Calculated properties

Crystal & System & Theory & Remark & Initial-state chemical shift of the O 1s binding energy from its mean in the defect-free film [eV] \\
\hline
amorphous InGaZnO4 (cooled at 270 K/ps) & O atom (neighbours Ga at 1.84 Å (which has 4 O), Ga at 1.95 Å (5 O), In at 2.13 Å (5 O)), defect-free, quenched sample 3 & r2SCAN meta-GGA & not checked against measurements; a learned potential made the glass & 0.13 \\